r2SCAN meta-GGA run on Ti2MoZr6N3 (space group C2/m), -1% uniaxial strain along [010] finished: lattice constant a = 5.249 Å, lattice constant b = 9.978 Å, lattice constant c = 7.775 Å, density = 6.437 g/cm³, mean distance to the nearest neighbour = 2.127 Å, shortest distance from Mo to its first shell of neighbours = 2.066 Å
r2SCAN meta-GGA run on Al2GaN3 (space group P6_3mc, no. 186), -0.5% (0001) biaxial strain finished: lattice constant a = 3.116 Å, lattice constant c = 15.21 Å, density = 4.303 g/cm³, mean distance to the nearest neighbour = 1.897 Å, shortest distance from Al to its first shell of neighbours = 1.891 Å, longest distance from Al to its first shell of neighbours = 1.894 Å
r2SCAN meta-GGA run on PbTa2 (space group I4/mmm, no. 139), -1.2% (110) biaxial strain finished: lattice constant a = 3.571 Å, lattice constant c = 9.152 Å, density = 16.20 g/cm³, mean distance to the nearest neighbour = 2.887 Å, shortest distance from Pb to its first shell of neighbours = 2.969 Å, longest distance from Pb to its first shell of neighbours = 3.015 Å
r2SCAN meta-GGA run on AlGaS2Se (space group Cm, no. 8), +2.4% strain applied along the [010] axis finished: lattice constant a = 12.41 Å, lattice constant b = 3.838 Å, lattice constant c = 5.406 Å, density = 3.406 g/cm³, mean distance to the nearest neighbour = 2.264 Å, shortest distance from S to its first shell of neighbours = 2.181 Å
r2SCAN meta-GGA run on AlBP2 (space group R3m, no. 160), at 2 gigapascals finished: lattice constant a = 3.502 Å, lattice constant c = 17.75 Å, density = 2.635 g/cm³, mean distance to the nearest neighbour = 2.073 Å, shortest distance from P to its first shell of neighbours = 1.964 Å, longest distance from P to its first shell of neighbours = 2.353 Å
r2SCAN meta-GGA run on antiperovskite Mg3NSb finished: lattice constant a = 4.340 Å, density = 4.240 g/cm³, mean distance to the nearest neighbour = 2.350 Å, shortest distance from Sb to its first shell of neighbours = 3.069 Å, longest distance from Sb to its first shell of neighbours = 3.069 Å
r2SCAN meta-GGA run on Mg2SeTe (space group R3m, no. 160), -3.6% (0001) biaxial strain finished: lattice constant a = 4.221 Å, lattice constant c = 22.11 Å, density = 3.725 g/cm³, mean distance to the nearest neighbour = 2.604 Å, shortest distance from Te to its first shell of neighbours = 2.709 Å, longest distance from Te to its first shell of neighbours = 2.776 Å
HSE06 hybrid DFT run on ScAlF6 (space group Fm-3m) finished: lattice constant a = 7.635 Å, density = 2.775 g/cm³, mean distance to the nearest neighbour = 1.831 Å